Calculated properties

At the HSE06 level, Y2Ru2GeSi (space group P4mm) (at 4 GPa) shows a volume of 18.8 Å³ per atom.